Calculated properties

A Zr substitutional (Zr_{Si}) in diamond cubic elemental silicon (charge state 0, optimized geometry with off-center Zr) was studied in r2SCAN meta-GGA, where its interatomic distance from Zr to each of its 3 nearest Si among the neighbours of Zr and of its original site equals 2.54 Å, its Zr–Si bond-stretching force constant k (3 closest Si among the neighbours of Zr and of its original site) equals 9.5 eV/Å², its interatomic distance between Zr and the 4th nearest of the silicon atoms neighboring it or its starting position equals 2.86 Å and its radial force constant for the 4th shortest Zr–Si contact (counting Si atoms neighbouring Zr or its unrelaxed site) equals 3.5 eV/Å².